First-principles data

crystal, system, theory, remark, work function [eV]
manganese telluride, "two-dimensional structure, in the CuTe lattice", GGA-PBEsol, doubtful, 4.24
TiPBr, "two-dimensional structure, +3% in-plane uniaxial strain perpendicular to the shortest lattice vector, other dimensions fixed", GGA-PBEsol, -, 5.43
GeYSbTe4, sheet, GGA-PBE, doubtful, 3.63
ordered Sn0.5Ge0.5STe0.25Se0.75, "two-dimensional structure, ε_biax = +0.8% in plane", GGA-PBEsol, doubtful, 5.71
NbHfSe2Te2, two-dimensional structure, GGA-PBE, doubtful, 4.81
VNbS4, "sheet, +1% uniaxial strain along a shortest lattice vector", GGA-PBE, -, 5.94
VS2, "sheet, -1.5% uniaxial strain in its plane, at right angles to a shortest lattice vector", DFT-LDA, -, 6.12
ordered TaSe1.5S0.5, two-dimensional structure, GGA-PBE, -, 4.70